Within PET-OMat-S (machine-learned potential), CoRuSi2 in P4mm is found to have a polycrystalline shear modulus in the Voigt-Reuss-Hill approximation of 75.28 GPa, a Young's modulus E in the Hill approximation of 200.4 GPa, a polycrystalline Poisson's ratio ν (Hill average) of 0.331, a speed of sound (longitudinal, polycrystalline) of 6.415 km s⁻¹, a polycrystalline shear wave velocity of 3.225 km s⁻¹ and a Debye temperature derived from elastic moduli of 465.2 K. Within PET-OMat-S (machine-learned potential), NbPt2Si3 in Pmc2_1 is found to have a polycrystalline shear modulus in the Voigt-Reuss-Hill approximation of 77.21 GPa, a Young's modulus E in the Hill approximation of 200.2 GPa, a polycrystalline Poisson's ratio ν (Hill average) of 0.297, a speed of sound (longitudinal, polycrystalline) of 5.150 km s⁻¹, a polycrystalline shear wave velocity of 2.769 km s⁻¹ and a Debye temperature derived from elastic moduli of 368.4 K. Within RPBE, antiperovskite Sc3InC is found to have a polycrystalline shear modulus in the Voigt-Reuss-Hill approximation of 79.07 GPa, a Young's modulus E in the Hill approximation of 184.4 GPa, a second-order elastic constant C11 of 196.3 GPa, a second-order elastic constant C12 of 39.90 GPa, a second-order elastic constant C44 of 79.68 GPa and a polycrystalline Poisson's ratio ν (Hill average) of 0.166. Within GGA-PBE, Li2TaNbO6 in P4/m is found to have a polycrystalline shear modulus in the Voigt-Reuss-Hill approximation of 99.21 GPa, a Young's modulus E in the Hill approximation of 243.0 GPa, a second-order elastic constant C11 of 237.9 GPa, a second-order elastic constant C12 of 104.6 GPa and a second-order elastic constant C13 of 49.96 GPa. Within MACE-MPA-0 (machine-learned potential), Cd2MnSiO6 in Fm-3m (remark: not the ground state) is found to have a polycrystalline shear modulus in the Voigt-Reuss-Hill approximation of 69.83 GPa, a Young's modulus E in the Hill approximation of 184.2 GPa, a second-order elastic constant C11 of 215.1 GPa, a second-order elastic constant C12 of 146.7 GPa, a second-order elastic constant C44 of 112.2 GPa and a polycrystalline Poisson's ratio ν (Hill average) of 0.319. cubic PbTiO3 in Pm-3m (started as Pm-3m) was studied in vdW-DF-C09, where its polycrystalline shear modulus in the Voigt-Reuss-Hill approximation equals 104.6 GPa, its Young's modulus E in the Hill approximation equals 266.1 GPa, its polycrystalline Poisson's ratio ν (Hill average) equals 0.272, its speed of sound (longitudinal, polycrystalline) equals 6.360 km s⁻¹ and its polycrystalline shear wave velocity equals 3.561 km s⁻¹. Experimentally, PbTiO3 (P4mm) has a Young's modulus of 81 GPa (298 K). Experimentally, PbTiO3 (phase not stated) has a Poisson's ratio of 0.2 (approximate, ceramic with PbTiO3 main phase). Within Stillinger-Weber (force field), Cd6SSe5 in R3 is found to have a polycrystalline shear modulus in the Voigt-Reuss-Hill approximation of 32.77 GPa, a Young's modulus E in the Hill approximation of 81.95 GPa, a second-order elastic constant C11 of 100.3 GPa, a second-order elastic constant C12 of 34.04 GPa, a second-order elastic constant C13 of 29.80 GPa and a second-order elastic constant C33 of 104.5 GPa. Ti2MoCo in P2/m was studied in EAM (force field), where its polycrystalline shear modulus in the Voigt-Reuss-Hill approximation equals 49.16 GPa, its Young's modulus E in the Hill approximation equals 131.0 GPa, its polycrystalline Poisson's ratio ν (Hill average) equals 0.332, its speed of sound (longitudinal, polycrystalline) equals 5.446 km s⁻¹, its polycrystalline shear wave velocity equals 2.729 km s⁻¹ and its Debye temperature derived from elastic moduli equals 363.5 K. SC16 GaAs in Pa-3 was studied in GGA-PBE, where its polycrystalline shear modulus in the Voigt-Reuss-Hill approximation equals 39.37 GPa, its Young's modulus E in the Hill approximation equals 96.73 GPa, its second-order elastic constant C11 equals 109.9 GPa, its second-order elastic constant C12 equals 34.16 GPa, its second-order elastic constant C44 equals 40.41 GPa and its polycrystalline Poisson's ratio ν (Hill average) equals 0.229. Experimentally, GaAs (F-43m) has a Poisson's ratio of 0.24. Experimentally, GaAs (phase not stated) has a shear modulus of 46.6 GPa (isotropic average). Experimentally, GaAs (zincblende, F-43m) has a Young's modulus of 120 GPa. Within GGA-PBE, rocksalt InN is found to have a polycrystalline shear modulus in the Voigt-Reuss-Hill approximation of 95.21 GPa, a Young's modulus E in the Hill approximation of 238.2 GPa, a second-order elastic constant C11 of 252.0 GPa, a second-order elastic constant C12 of 113.3 GPa, a second-order elastic constant C44 of 117.8 GPa and a polycrystalline Poisson's ratio ν (Hill average) of 0.251. Within PET-OMat-S (machine-learned potential), Re3SnC in Pm-3m is found to have a polycrystalline shear modulus in the Voigt-Reuss-Hill approximation of 66.91 GPa, a Young's modulus E in the Hill approximation of 185.7 GPa, a second-order elastic constant C11 of 472.9 GPa, a second-order elastic constant C12 of 177.2 GPa, a second-order elastic constant C44 of 36.79 GPa and a polycrystalline Poisson's ratio ν (Hill average) of 0.388. Within MACE-MPA-0 (machine-learned potential), HoOs2Ge2 in I4/mmm is found to have a polycrystalline shear modulus in the Voigt-Reuss-Hill approximation of 57.30 GPa, a Young's modulus E in the Hill approximation of 152.6 GPa, a second-order elastic constant C11 of 217.6 GPa, a second-order elastic constant C12 of 90.80 GPa, a second-order elastic constant C13 of 131.0 GPa and a second-order elastic constant C33 of 226.1 GPa.